Calculated properties

| crystal | space group | case | method | remark | result |
|---|---|---|---|---|---|
| Mg6GaSb | #25 | Bi_Sb defect, 1 in 4 | GGA-PBE | - | density of states N(E) averaged over approximately EF ± 0.4 eV 0.423 states/eV per atom |
| Ti2PtAu | P4/mmm | - | GGA-PBEsol | - | density of states N(E) averaged over approximately EF ± 0.4 eV 1.107 states/eV per atom |
| SnCdTe2 | #166 | - | optB88-vdW | doubtful | density of states N(E) averaged over approximately EF ± 0.4 eV 0.224 states/eV per atom |
| RbAu5 | #191 | - | LDA+SOC | doubtful | density of states N(E) averaged over approximately EF ± 0.4 eV 0.237 states/eV per atom |
| FeTi2O4 | Fd-3m | - | GGA-PBEsol | - | density of states N(E) averaged over approximately EF ± 0.4 eV 0.767 states/eV per atom; spin polarization around the Fermi energy -57.69 % |
| AgAu | #123 | - | GGA-PBE | - | density of states N(E) averaged over approximately EF ± 0.4 eV 0.254 states/eV per atom; Hill shear modulus 25.99 GPa; Young's modulus (Voigt–Reuss–Hill average) 72.27 GPa |
| FePd | P63/mmc | neutral Pd vacancy, 36-atom cell | LDA | - | density of states N(E) averaged over approximately EF ± 0.4 eV 0.937 states/eV per atom; spin polarization around the Fermi energy -60.37 %; total spin moment per cell 56.51 μB; maximum spin magnetic moment on a single atom 2.904 μB |
| BeTiNi2 | #123 | - | TPSS | - | density of states N(E) averaged over approximately EF ± 0.4 eV 0.686 states/eV per atom |
| FeSi-type PtGa | - | - | r²SCAN | doubtful | density of states N(E) averaged over approximately EF ± 0.4 eV 0.196 states/eV per atom |
| EuB6 | Pm-3m | neutral Eu vacancy, 28-atom cell | revTPSS | - | density of states N(E) averaged over approximately EF ± 0.4 eV 0.678 states/eV per atom; spin polarization around the Fermi energy 86.67 %; total spin moment per cell 19.54 μB; maximum spin magnetic moment on a single atom 6.254 μB |
| MoN | #156 | O_i[0] defect, 36-atom cell | r²SCAN+rVV10 | - | density of states N(E) averaged over approximately EF ± 0.4 eV 0.423 states/eV per atom |
| In4Te3 | #166 | N_i[0] defect, 28-atom cell | r²SCAN | - | density of states N(E) averaged over approximately EF ± 0.4 eV 0.381 states/eV per atom |
| W6RhPt | #123 | Ga_Pt defect, 1 in 4 | GGA-PBE | - | density of states N(E) averaged over approximately EF ± 0.4 eV 0.771 states/eV per atom |
| Ba2NbSnO6 | #123 | V_O[0] defect (next to 2 Sn), 30-atom cell | GGA-PBE | - | density of states N(E) averaged over approximately EF ± 0.4 eV 0.073 states/eV per atom |
| TiHf2NbO8 | C2/m | neutral Hf vacancy, 36-atom cell | r²SCAN | - | density of states N(E) averaged over approximately EF ± 0.4 eV 0.160 states/eV per atom |
| Co9S8 | #139 | Co_S[0] defect (4-fold site), 34-atom cell | LDA | - | density of states N(E) averaged over approximately EF ± 0.4 eV 0.538 states/eV per atom; spin polarization around the Fermi energy -1.14 %; total spin moment per cell 5.332 μB; maximum spin magnetic moment on a single atom 2.079 μB |
| pyrite-type CuS2 | - | Br_S defect, 1 in 16 | LDA | - | density of states N(E) averaged over approximately EF ± 0.4 eV 0.470 states/eV per atom |
| SbVTe4 | - | nanosheet | GGA-PBEsol | - | density of states N(E) averaged over approximately EF ± 0.4 eV 0.554 states/eV per atom; spin polarization around the Fermi energy 30.62 %; maximum spin magnetic moment on a single atom 1.192 μB |
| Pt2SSe3 | Cm | - | GGA-PBEsol | - | density of states N(E) averaged over approximately EF ± 0.4 eV 0.238 states/eV per atom |
| IrO2 | P42/mnm | neutral Ir vacancy, 24-atom cell | r²SCAN | - | density of states N(E) averaged over approximately EF ± 0.4 eV 0.522 states/eV per atom |
| VN | #194 | Vac_V[0] defect (site 2 of 2), 32-atom cell | GGA-PBE | - | density of states N(E) averaged over approximately EF ± 0.4 eV 0.506 states/eV per atom; spin polarization around the Fermi energy -3.05 % |
| A15 V3Ge | Pm-3n | - | LDA | doubtful | density of states N(E) averaged over approximately EF ± 0.4 eV 1.159 states/eV per atom |
| Hf6Co3NiSi6 | Cm | - | r²SCAN+rVV10 | - | density of states N(E) averaged over approximately EF ± 0.4 eV 0.619 states/eV per atom; ΔE_mix vs. Cmcm Hf3Co2Si3 and Cmcm Hf3Ni2Si3 1.933 meV per atom |
| AuSn | #63 | As_Sn defect, under -1.5% of biaxial strain in the (11-20) plane, 1 in 16 | optB88-vdW | - | density of states N(E) averaged over approximately EF ± 0.4 eV 0.351 states/eV per atom |